Simulation summary

We ran ωB97X-D3(BJ) on gaseous [LiH]2 (name: lithium hydride dimer) and found that its q_Hirshfeld per Li atom is 0.37 e and its q_Hirshfeld per H atom is -0.37 e.